With AM05, we obtain for lithium thiogallate (Pmn2_1) (remark: doubtful: it includes the strain energy of another functional's geometry) an energy relative to the ordered I-42d structure of 93.25 meV/atom.
With DFT-LDA, we obtain for cadmium silicon arsenide (Amm2) (remark: doubtful: it includes the strain energy of another functional's geometry) an energy relative to the ordered I-42d structure of 127.0 meV/atom.
Calculations on silver aluminum sulfide (Ama2) with GGA-PBEsol yield an energy relative to the ordered I-42d structure of 96.11 meV/atom.
With HSE06 hybrid DFT, we obtain for silver gallium selenide (Pmn2_1) (remark: doubtful: it includes the strain energy of another functional's geometry) an energy relative to the ordered I-42d structure of 94.45 meV/atom.
With HSE06 hybrid DFT, we obtain for lithium aluminate (Aem2) an energy relative to the ordered I-42d structure of 94.33 meV/atom.
With HSE06 hybrid DFT, we obtain for InAlBi2 (Pmn2_1) (remark: doubtful: it includes the strain energy of another functional's geometry) an energy relative to the ordered I-42d structure of 4.794 meV/atom.
With r²SCAN+D3(BJ), we obtain for silver aluminum selenide (Amm2) (remark: doubtful: it includes the strain energy of another functional's geometry) an energy relative to the ordered I-42d structure of 157.2 meV/atom.
Calculations on Mg2STe (P-4m2) with r2SCAN meta-GGA yield an energy relative to the ordered I-42d structure of 24.99 meV/atom.
Calculations on Ga2AsSb (Aem2) with SevenNet-0 (machine-learned potential) yield an energy relative to the ordered I-42d structure of 0.291 meV/atom.